Simulation summary

HSEsol run on KYSnS₄ (P-1, no. 2) finished: theoretical Eg = 2.53 eV